DFT results

HfZr$_2$TaN$_4$ in P3m1 by PBEsol => phonon-limited resistivity at 300 K 24 μΩ cm
ZrNb$_2$Al in P4/mmm by PBEsol => phonon-limited resistivity at 300 K 42 μΩ cm
HfTaN in P3m1, same cell size and shape as HfZrN by r²SCAN => phonon-limited resistivity at 300 K 36 μΩ cm
TiMoSb in I4mm by r²SCAN => phonon-limited resistivity at 300 K 59 μΩ cm